1. ZnO (space group P6_3mc) doped with 8.8×10²⁰ cm⁻³ of Al replacing 2.08% of the Zn atoms, neutral dopants in a periodic supercell, undoped r2SCAN lattice parameters, without SOC: LAK on r2SCAN geometries (remark: the same calculation in HSE06 missed its lab check) calculated doping-induced band gap change between the host-like band edges 0.004 eV
2. InAs (F-43m) with Ga on 6.25% of the In sites (1.1×10²¹ cm⁻³), periodic array of neutral dopants, at the undoped r2SCAN+rVV10 lattice, no spin-orbit coupling: LAK on r2SCAN geometries (remark: the same calculation in HSE06 missed its lab check) calculated doping-induced band gap change between the host-like band edges -0.057 eV
3. 3C-SiC (space group F-43m) doped with 3.0×10²¹ cm⁻³ P occupying 6.25% of the C sites, neutral dopants in a periodic supercell, undoped r2SCAN lattice parameters, without SOC: LAK on r2SCAN geometries (remark: the same calculation in HSE06 missed its lab check) calculated doping-induced band gap change between the host-like band edges -0.299 eV
4. 4H-SiC:As (P63mc, 0.781% of C sites, [As] = 3.8×10²⁰ cm⁻³), ordered array of neutral impurities on hexagonal (h) sites, 4 nearest-neighbor Si, pure host's r2SCAN lattice, local symmetry 3m, spin-orbit coupling neglected: TASK on r2SCAN geometries (remark: the same calculation in HSE06 missed its lab check; another form is close in energy, and other methods may prefer it) calculated doping-induced band gap change between the host-like band edges -0.078 eV
5. InGaZnO4 (R3m) with Ti on 25% of the Ga sites (3.1×10²¹ cm⁻³), crystal with Ga and Zn in separate layers, periodic array of neutral dopants, at the undoped r2SCAN lattice, no spin-orbit coupling: LAK on r2SCAN geometries (remark: the same calculation in HSE06 missed its lab check; dopant states pin the Fermi level, so the carrier count is an estimate) calculated doping-induced band gap change between the host-like band edges 0.320 eV
6. 3C-SiC (F-43m) with As on 0.926% of the Si sites (4.5×10²⁰ cm⁻³), periodic array of neutral dopants, at the undoped r2SCAN lattice, no spin-orbit coupling: LAK on r2SCAN geometries (remark: the same calculation in HSE06 missed its lab check) calculated doping-induced band gap change between the host-like band edges -0.020 eV
7. bulk InP (F-43m) in which 3.12% of the phosphorus sites are occupied by germanium (impurity density 6.1×10²⁰ cm⁻³), periodic dopant array, charge state q = 0, cell fixed to the undoped r2SCAN+rVV10 lattice, no SOC: LAK on r2SCAN geometries (remark: the same calculation in HSE06 missed its lab check) calculated doping-induced band gap change between the host-like band edges -0.132 eV
8. GaN (P63mc) with Ge on 1.39% of the N sites (6.1×10²⁰ cm⁻³), periodic array of neutral dopants, at the undoped r2SCAN lattice, no spin-orbit coupling: r²SCAN (remark: not checked against measurements) calculated doping-induced band gap change between the host-like band edges 0.115 eV
9. P-4m2 phase of Si3Ge with boron substituted for 3.12% of its germanium atoms (3.8×10²⁰ dopants per cm³), neutral dopants arranged periodically in an ordered alloy, fixed undoped r2SCAN cell, without spin-orbit interaction: HSE06 on r2SCAN geometries (remark: this method missed its lab check) calculated doping-induced band gap change between the host-like band edges -0.015 eV
10. hexagonal WSe2 (2H, P63/mmc) with 6.25% P occupancy of the Se site (2.0×10²¹ P atoms/cm³), layered bulk, neutral dopants in a periodic supercell, undoped r2SCAN+rVV10 lattice parameters, without SOC: r2SCAN on r2SCAN+rVV10 geometries (remark: the same calculation in HSE06 missed its lab check) calculated doping-induced band gap change between the host-like band edges -0.271 eV
11. rhombohedral InGaZnO4 (R3m) with Ta substituting for 11.1% of the Ga (1.4×10²¹ dopants per cm³), Ga/Zn layer-ordered crystal, periodic neutral dopants, pristine r2SCAN cell, no SOC: LAK on r2SCAN geometries (remark: the same calculation in HSE06 missed its lab check) calculated doping-induced band gap change between the host-like band edges 0.098 eV
12. GaN (space group P6_3mc) doped with 6.1×10²⁰ cm⁻³ of Be replacing 1.39% of the Ga atoms, neutral dopants in a periodic supercell, undoped r2SCAN lattice parameters, without SOC: TASK on r2SCAN geometries (remark: the same calculation in HSE06 missed its lab check) calculated doping-induced band gap change between the host-like band edges -0.012 eV
13. bulk Ge (Fd-3m) containing As_Ge defects at a site fraction of 0.781% (3.4×10²⁰ cm⁻³), periodic charge-neutral doping, pristine r2SCAN lattice constants, SOC not included, using the L-valley conduction band edge: TASK on r2SCAN geometries (remark: the same calculation in HSE06 missed its lab check; the band edge that is followed isn't the host's outermost in this method) calculated doping-induced band gap change between the host-like band edges -0.026 eV
14. C-doped InP (F-43m, 6.25% of P sites substituted, 1.2×10²¹ cm⁻³), periodic dopant array, charge state q = 0, cell fixed to the undoped r2SCAN+rVV10 lattice, no SOC: LAK on r2SCAN geometries (remark: the same calculation in HSE06 missed its lab check) calculated doping-induced band gap change between the host-like band edges -0.232 eV
15. rhombohedral InGaZnO4 (R3m) with Nb substituting for 11.1% of the Zn (1.4×10²¹ dopants per cm³), Ga/Zn layer-ordered crystal, periodic neutral dopants, pristine r2SCAN cell, no SOC: r²SCAN (remark: the same calculation in HSE06 missed its lab check) calculated doping-induced band gap change between the host-like band edges 0.192 eV
16. GaAs (F-43m) with Te on 3.7% of the As sites (8.1×10²⁰ cm⁻³), periodic array of neutral dopants, at the undoped r2SCAN lattice, no spin-orbit coupling: r²SCAN (remark: the same calculation in HSE06 missed its lab check) calculated doping-induced band gap change between the host-like band edges 0.034 eV